Simulation summary

+2% strained Os(0001) at 100 Pa and 38 °C by RPBE -> lowest second-layer exchange energy 0.00 eV, E_act for OH + H 0.86 eV
rhodium (111) with an overlayer of platinum (strain +1%, temperature 150 °C, pressure 10000 Pa) by RPBE -> lowest second-layer exchange energy 0.43 eV, barrier for the reaction of atomic oxygen with atomic hydrogen 0.86 eV, E_act for OH + H 0.23 eV
Pt3Pd/Ir(111) surface at 2000 Pa and 60 °C by PBE -> lowest second-layer exchange energy 0.45 eV, barrier for the reaction of atomic oxygen with atomic hydrogen 0.89 eV, E_act for OH + H 0.31 eV, log10 of the cleaning time in s 0.56
Pt/Ru(0001) at 300 °C and 100 Pa by PBE -> lowest second-layer exchange energy 0.61 eV, barrier for the reaction of atomic oxygen with atomic hydrogen 0.67 eV, E_act for OH + H 0.28 eV, log10 of the cleaning time in s -5.04